Calculated properties

| Formula | Space group | Case | Theory | Remark | Calculated smallest direct gap [eV] |
|---|---|---|---|---|---|
| Lu2ZnTiO6 | R-3 | on the lattice of La2ZnTiO6 | r2SCAN | - | 3.523 |
| Mg2CdHg4S7 | R3m, No. 160 | biaxially strained by +1.5% in the (0001) plane | PBEsol | doubtful: the gap is so narrow that the bands may be crossed or inverted | 0.138 |